DFT results

We ran PBEsol + a wind-force scattering model on the vacancy-mediated jump of one Ag solute atom into an adjacent vacant Ta site in Ta (space group Im-3m, cubic) (2.86 Å hop along (0.5, 0.5, 0.5) in fractional coordinates) (remark: the same calculation in r2SCAN missed its lab check; the calculated sign isn't robust; its sign is often wrong in transition metals) and found that its electron-wind coefficient K = Z*_wind ρ for current along the jump (negative for a push along the electron flow) is 40 micro-ohm cm.
We ran rev-vdW-DF2 with HSE06 band edges on Er replacing Sn in rutile stannic oxide (space group P42/mnm) (with the pure elements as reservoirs) (remark: the guest's 4f shell is frozen; not checked against measurements) and found that its defect formation energy with E_F halfway between the VBM and CBM is -2.39 eV and its favored charge state for the Fermi level at the gap center is -1 e.
We ran LDA on Sn-substituted Pca2₁ HfO2, 6.25% of cation sites ((111) film, 0% biaxial strain, Hf30Sn2O64 SQS cell, single domain, axis 1 = long axis, axis 3 ∥ P (fluorite reference)) (remark: not checked against measurements) and found that its piezoelectric modulus e33 is -1.62 C/m², its piezoelectric modulus e31 is -1.54 C/m², its piezoelectric modulus e32 is -1.43 C/m², its piezoelectric modulus e15 is -0.21 C/m² and its piezoelectric modulus e24 is 0.64 C/m².
We ran PBE0-D3(BJ)/SMD//B3LYP-D4 on acid-promoted hydrolysis of the Zr–N linkage in ZrF3-NHZr(OH)3, a molecular model of surface-oxidised zirconium nitride, by H3O⁺ in the aqueous phase (1 M etchant, +3 explicit H2O, hydrolytic cleavage) (remark: this method missed its lab check; the change with temperature is unreliable; the metal has fewer neighbors than in many solids, so may react far more easily than its film; the metal may hold too few waters; ωB97M-V's barriers on metals are below measured ones; forms with a further bridge, which can be much lower, were left out) and found that its log10 k (Eyring, per bond, k in s⁻¹, 80 °C, 1 M etchant) is 3.8 and its log10 k (Eyring, per bond, k in s⁻¹, 160 °C, 1 M etchant) is 5.5.
When an inhibitor layer of hexanethiol (bound by HexSH → C6H13S* + ½ H2) on Cu (111), bare (1.48 nm² periodic slab, molecular surface concentration 0.7 nm⁻²) is calculated with r²SCAN+rVV10, the Φ is 4.22 eV.
When Si2H6 adsorbed on Mo(321) is calculated with detailed balance with unit sticking on RPBE//rev-vdW-DF2 (remark: the same calculation in rev-vdW-DF2 missed its lab check on binding energies; some starts fell apart, so it may be short-lived), the desorption rate constant at 200 °C, log10(k/s⁻¹) is -3.5, the desorption rate constant at 300 °C, log10(k/s⁻¹) is 0.1 and the desorption rate constant at 400 °C, log10(k/s⁻¹) is 2.5.
When a Ga atom (bonded to 4 O; 3.96 Å from the defect) at interstitial H (charge +1; as a hydroxyl; nearest metals Ga at 2.3 Å, Ga at 2.3 Å, Zn at 2.4 Å, Zn at 2.5 Å and In at 2.6 Å) in amorphous In-Ga-Zn oxide (In:Ga:Zn = 2:2:1) is calculated with r2SCAN (remark: such values missed their lab check; a learned potential made the glass; includes a lasting rearrangement of the glass), the gallium-71 quadrupolar coupling C_Q is -14.8 MHz and the asymmetry parameter η of the electric field gradient tensor is 0.03.
We ran ωB97M-V/C-PCM//B3LYP-D4 on the aqueous cleavage of the Si-O bond of Si(CH3)2(CH2OC(O)(C(CH3)(=CH2)))-OCH3 by acid hydrolysis with H3O⁺ (associative attack at 1 molar etchant, with 3 more water molecules included explicitly) (remark: this method missed its lab check) and found that its Gibbs free energy of activation ΔG‡ at 25 °C for the greatest climb from the reactants or any previously reached minimum is 63.6 kJ/mol and its log10 k (Eyring, per bond, k in s⁻¹, 25 °C, 1 M etchant) is 1.7.
When H atom transfer from adsorbed CH2C to the Si-terminated C54-TiSi2(111) surface, leaving CHC* is calculated with RPBE//rev-vdW-DF2 (remark: not checked against measurements), the ΔE of reaction with adsorbates at infinite separation is 0.53 eV.
We ran LC-ωPBE-D3(BJ)/SMD//B3LYP-D4 on aqueous-phase HF2⁻ attack cleaving the Hf–N linkage of the Hf(OH)3-NHHf(OH)3 cluster representing an oxidized hafnium nitride surface (pathway with the entering group first bound to the metal, at 1 M etchant with 3 more explicit waters) (remark: this method missed its lab check; includes the metal's uptake of water; the metal may hold too few waters; forms with a further bridge, which can be much lower, were left out) and found that its relative Gibbs energy of the pre-reactive complex (25 °C, separated reactants as zero) is -153.9 kJ/mol, its G(TS1) − G(separated reactants) for Hf–F formation at 25 °C is -136.3 kJ/mol, its free energy at 25 °C of the intermediate with the bond unbroken and a new non-aqua ligand on the metal centre, relative to the isolated reactants is -203.6 kJ/mol, its Gibbs energy at 25 °C of the second transition state, where the hafnium–nitrogen bond breaks, referenced to infinitely separated reactants is -149.3 kJ/mol and its G_rel of the product complex (25 °C, reference: infinitely separated reactants) is -261.1 kJ/mol.
When a free pair of neutral zirconium and thallium atoms (lowest electronic state found, unrestricted calculation) is calculated with scalar-relativistic CCSD(T) (remark: unlike r2SCAN's), the N_α − N_β at R = 1.8 Å is 1 and the N_α − N_β at R = 2 Å is 1.
We ran r²SCAN with HSE06 band edges on Y on Zr's site in monoclinic ZrO2 (space group P21/c) (with the pure elements as reservoirs) (remark: not checked against measurements) and found that its defect formation energy with E_F halfway between the VBM and CBM is 0.85 eV and its favored charge state for the Fermi level at the gap center is -1 e.
When an O atom (bonded to 3 In at 2.00 to 2.14 Å) in glassy In2O3 (defect-free quenched configuration #1) is calculated with HSE06 on r²SCAN geometries (remark: such values missed their lab check; a learned potential made the glass), the ¹⁷O QCC (C_Q) is 5.64 MHz.
When the fragmentation of surface-bound Rh(CO)4 into surface-bound Rh(CO)3 and CO on the (111) face of rhodium initially covered by 4.0 CO/nm² (slab cell with a surface area of 1.01 nm²) is calculated with harmonic transition-state theory on r²SCAN+rVV10//rev-vdW-DF2 (remark: the same calculation in rev-vdW-DF2 missed its lab check on clean surfaces' barriers; a ligand is bound by another atom than usual; the slab's lower magnetic state isn't used), the log10 k_fwd (s⁻¹) at 200 °C is 11.1, the log10 k_fwd (s⁻¹) at 300 °C is 11.5 and the log10 k_fwd (s⁻¹) at 400 °C is 11.8.
When a Ga atom (bonded to 5 O at 1.84 to 2.11 Å) in glassy InGaZnO4 (defect-free quenched configuration #2) is calculated with r2SCAN (remark: such values missed their lab check; a learned potential made the glass), the gallium-71 quadrupolar coupling C_Q is -18.3 MHz and the asymmetry parameter η of the electric field gradient tensor is 0.06.
We ran r²SCAN+rVV10 on octylphosphonic acid adsorbed on amorphous Si3N4 with 4.3 NH2 and 4.3 NH per 100 Å² of surface (in-plane cell area 2.33 nm²) (remark: one patch of a glass that a learned potential made; the slab has a lower form) and found that its shortest H–N distance between the molecule and the surface (H in the molecule, N in the surface) is 1.41 Å, its shortest O–H distance between the molecule and the surface (O in the molecule, H in the surface) is 1.77 Å, its largest O-H bond stretch on adsorption is 15 % and its net molecular charge in the adsorbed state (Bader partitioning) is -0.19 e.